Calculated properties

Compound & System & Theory & Result \\
\hline
vapor-phase oxidative addition (OA) step PtCl2(CO)2 + SiH2Cl2 → Pt(SiH2Cl)Cl3(CO)2 & - & ωB97X-D3(BJ) & Si-Cl distance (broken bond, in the product) 3.28 Å; Si-Cl Mayer bond order (broken bond, in the product) 0.06; Pt-Si distance (new bond in the product) 2.35 Å; Pt-Si Mayer bond order (new bond in the product) 0.73; Pt-Cl distance (new bond in the product) 2.31 Å; Pt-Cl Mayer bond order (new bond in the product) 0.80 \\
gas-phase ligand exchange between SiH2I2 and AlCl3 to form SiHClI2 and AlHCl2 & - & ωB97X-D3(BJ) & Si-Cl distance (new bond in the first product) 2.03 Å; Si-Cl Mayer bond order (new bond in the first product) 1.21; Hirshfeld charge on the Si in the first product 0.25 e; Al-H distance (new bond in the second product) 1.56 Å; Al-H Mayer bond order (new bond in the second product) 0.96; Hirshfeld charge on the Al in the second product 0.54 e \\
the transition state of the gas-phase ligand exchange GeCl4 + SiH3N(CH3)2 → GeCl3N(CH3)2 + SiH3Cl & singlet path & ωB97X-D3(BJ) & Si-Cl distance (forming bond) 2.33 Å; Si-Cl Mayer bond order (forming bond) 0.65 \\
intermediate in the aqueous cleavage of the Si-Cl bond of SiCl(OH)2-Cl by F⁻ & 3 further explicit waters, etchant at 1 mol/L, associative path; at this point: adduct & B3LYP-D4/C-PCM & Si-Cl distance (bond to the leaving group) 2.346 Å; Si-F distance (new bond) 1.626 Å; angle between the new bond and the bond to the leaving group 87 degrees \\
the gas-phase ligand exchange SiCl4 + SiH2I2 → SiCl3I + SiH2ClI & - & ωB97X-D3(BJ) & Si-Cl distance (reacting bond in the first reactant) 2.02 Å; Si-Cl Mayer bond order (reacting bond in the first reactant) 1.25; Hirshfeld charge on the Si in the first reactant 0.34 e; Si-I distance (reacting bond in the second reactant) 2.41 Å; Si-I Mayer bond order (reacting bond in the second reactant) 1.18; Hirshfeld charge on the Si in the second reactant 0.24 e \\
pre-reactive complex for gas-phase ligand exchange between NbCl5 and SiH3N(CH3)2 to give Nb(N(CH3)2)Cl4 and SiH3Cl & singlet & ωB97X-D3(BJ) & Si-Cl distance (bond that the reaction forms) 3.11 Å; Si-Cl Mayer bond order (bond that the reaction forms) 0.08 \\
transition state for the gas-phase silylation reaction SiH2Cl2 + Si2H6 → SiH3SiH2Cl + SiH3Cl & singlet path & ωB97X-D3(BJ) & Si-Cl distance (forming bond) 2.50 Å; Si-Cl Mayer bond order (forming bond) 0.45 \\
reactant complex (RC) for the ligand-exchange reaction CuCl + SiH2I2 → CuI + SiH2ClI in the gas phase & singlet & ωB97X-D3(BJ) & Si-Cl distance (bond that the reaction forms) 3.99 Å; Si-Cl Mayer bond order (bond that the reaction forms) 0.03 \\
transition state of the gas-phase reaction HfCp2Cl2 + SiH(NH2)3 → HfHCp2Cl + SiCl(NH2)3 & singlet path; second reactant: a molecular model of a hydride on nitride; surface modeled: silicon nitride & ωB97X-D3(BJ) & Si-Cl distance (forming bond) 2.14 Å; Si-Cl Mayer bond order (forming bond) 0.90 \\
intermediate in the aqueous cleavage of the Si-Cl bond of SiH3-Cl by acid hydrolysis with H3O⁺ & 3 further explicit waters, etchant at 1 mol/L, associative path; at this point: adduct & B3LYP-D4/C-PCM & Si-Cl distance (bond to the leaving group) 2.265 Å; Si-O distance (new bond) 2.065 Å; angle between the new bond and the bond to the leaving group 178 degrees \\
gas-phase ligand exchange between SiHCl3 and Zn(C2H5)2 to form SiHCl2CH2CH3 and Zn(C2H5)Cl & - & ωB97X-D3(BJ) & Si-Cl distance (reacting bond in the first reactant) 2.03 Å; Si-Cl Mayer bond order (reacting bond in the first reactant) 1.22; Hirshfeld charge on the Si in the first reactant 0.35 e; Zn-C distance (reacting bond in the second reactant) 1.96 Å; Zn-C Mayer bond order (reacting bond in the second reactant) 0.97; Hirshfeld charge on the Zn in the second reactant 0.48 e \\
the transition state of the gas-phase ligand exchange CuCl + Si2H6 → CuH + SiH3SiH2Cl & singlet path & ωB97X-D3(BJ) & Si-Cl distance (forming bond) 2.77 Å; Si-Cl Mayer bond order (forming bond) 0.30 \\
gaseous SiCl2(OH)⁻ & singlet, anion of: dichloro(hydroxo)silicon & ωB97X-D3(BJ) & Si-Cl distance (center to ligand) 2.241 Å; Si-O distance 1.694 Å; Cl-Si-Cl angle 95 degrees; smallest Cl-Si-O angle 97 degrees; largest Cl-Si-O angle 98 degrees \\
the transition state of the gas-phase ligand exchange GeCl4 + SiH2I2 → GeCl3I + SiH2ClI & singlet path & ωB97X-D3(BJ) & Si-Cl distance (forming bond) 2.39 Å; Si-Cl Mayer bond order (forming bond) 0.62 \\
the transition state of the gas-phase addition MoOCl4 + SiH2Cl2 → Mo(SiH2ClO)Cl5 & singlet path & ωB97X-D3(BJ) & Si-Cl distance (breaking bond) 2.32 Å; Si-Cl Mayer bond order (breaking bond) 0.65; Mo-Cl distance (forming bond) 2.55 Å; Mo-Cl Mayer bond order (forming bond) 0.62; Si-O distance (forming bond) 1.87 Å; Si-O Mayer bond order (forming bond) 0.60 \\
TS for the gas-phase reaction of SiCl(CH3)3 with SiH(NH2)3 to give SiH(CH3)3 and SiCl(NH2)3 & singlet path; second reactant: a molecular model of a hydride on nitride; surface modeled: silicon nitride & ωB97X-D3(BJ) & Si-Cl distance (breaking bond) 2.53 Å; Si-Cl Mayer bond order (breaking bond) 0.48; Si-H distance (breaking bond) 1.56 Å; Si-H Mayer bond order (breaking bond) 0.51; Si-H distance (forming bond) 1.65 Å; Si-H Mayer bond order (forming bond) 0.42 \\